Calculated properties

compound  symmetry  system  theory  remark  result  experiment
anti-NiAs-type niobium(III) nitride(10-10) surface  -  film thickness 10.3 Å  LDA  doubtful: it includes the strain energy of another functional's geometry  surface energy per unit area 2.79 J/m2  -
V3Co  Pm-3n  neutral V-on-Co antisite, 32-atom cell  PBEsol  -  avg. 1NN radial relaxation around the defect (+ outward, − inward) 0.015 Å; greatest distance moved by any host atom 0.018 Å  -
intermetallic PdPtCu$_6$  No. 225  -  PET-OMat-S (machine-learned potential)  -  VRH shear modulus G 58.35 GPa; Young's modulus E in the Hill approximation 156.4 GPa; highest phonon frequency at q = 0 for the cell used in the calculation 244.4 cm⁻¹; ΔH$_{mix}$ relative to PtCu$_3$ (Pm-3m) and PdCu$_3$ (Pm-3m) -5.435 meV atom⁻¹  -
ordered Zr$_{0.5}$Ti$_{0.5}$O$_2$(100) surface  No. 119  film thickness 5.8 Å  PBEsol  -  ⟨d$_{NN}$⟩ 1.895 Å; slab thickness between the outermost nuclei 4.851 Å; shortest interatomic distance 1.749 Å  -
Sn3SSe5  Cm  -  PBEsol+D3  -  electron band mass 0.32 m0  -
calcite-type nitrate of soda  -  -  HSE06@PBE  -  calculated largest energy gap near the Fermi level 5.215 eV; calculated HOMO-LUMO energy gap ΔE$_{HL}$ 5.215 eV  -
intermetallic PtCu$_4$(10-11) surface  No. 166  film thickness 4.5 Å  PBEsol  -  calculated energy gap 0.00 eV  -
MnIrB4  Pmm2  -  PBEsol  -  density of states within about 0.2 eV of the Fermi energy 0.318 states/eV per atom  -
Li$_2$PdH$_4$ (lithium palladium hydride)  No. 139  (101) face, film thickness 7.4 Å  HSE06  -  valence band maximum below the vacuum level 6.28 eV  -
Li2Mg3As2S  P4/mmm  neutral Mg vacancy (6-fold site), 32-atom cell, from the pure elements  PET-OMat-S (machine-learned potential)  -  E$_f$ 2.08 eV  -
ordered InSe$_{0.5}$S$_{0.5}$  No. 160  two-dimensional structure, 2 ML  HSE06@PBE  doubtful  valence band maximum below the vacuum level 6.45 eV  -
ordered Ta$_{0.5}$Nb$_{0.5}$As$_2$(010) surface  No. 8  film thickness 5.1 Å  r2SCAN  -  ⟨d$_{NN}$⟩ 2.546 Å; slab thickness between the outermost nuclei 3.948 Å; shortest interatomic distance 2.436 Å  -
Sc$_2$AlN$_3$ (scandium aluminum nitride)  No. 139  -  PET-OMAD-S (machine-learned potential)  -  ΔH$_f$ -1.75 eV/atom  -
ordered Sr$_{0.5}$Ca$_{0.5}$Zn$_2$P$_2$(010) surface  No. 12  film thickness 4.0 Å  HSE06@PBE  -  calculated energy gap 2.34 eV  -
common salt (NaCl)  -  (001) face, film thickness 5.6 Å  r2SCAN  -  surface energy per unit area 0.20 J/m2  surface energy = 0.3 J/m² ((001) face, extrapolated to 0 K, cleavage or contact angle)
HfSSe  Cm  sheet, 2 layers  PBE  -  calculated energy gap 0.75 eV  -
V$_2$CP MAX phase  No. 194  -  WC  -  density of states within about 0.2 eV of the Fermi energy 0.432 states/eV per atom  -
ordered In$_{0.6}$Al$_{0.4}$P$_{0.4}$As$_{0.6}$  No. 8  neutral Al vacancy (V$_\text{Al}$) (site 2 of 2), 30-atom supercell, referenced to the pure elements  r2SCAN  doubtful  E$_f$ 4.60 eV  -
Ge  Ia-3  -  optB86b-vdW  -  density of states within about 0.4 eV of the Fermi energy 0.230 states/eV per atom  -
AlGaNAs(11-20) surface  No. 156  film thickness 10.6 Å  PBEsol  -  calculated energy gap 0.30 eV  -
orthorhombic OsB2  Pmmn  neutral Os vacancy, 24-atom cell  WC  -  density of states within about 0.4 eV of the Fermi energy 0.242 states/eV per atom  -
intermetallic PtCuAl$_4$(101) surface  No. 123  film thickness 10.1 Å  r2SCAN  -  density of states within about 0.2 eV of the Fermi energy 0.375 states/eV per atom  -
stishovite (silicon(IV) oxide)  No. 136  (100) face, film thickness 6.3 Å  PBE  -  surface energy per unit area 0.98 J/m2  SiO2 (phase not stated): mean surface energy = 0.307 J/m² (silica)
Nb$_2$CrMnP$_2$ (niobium chromium manganese phosphide)  No. 31  (100) face, film thickness 5.3 Å  PBEsol  -  surface energy per unit area 2.80 J/m2  -